Calculated properties

hafnium vanadium aluminum carbide HfV3Al2C2 (P3m1, no. 156) by r²SCAN -> ΔEf -0.60 eV per atom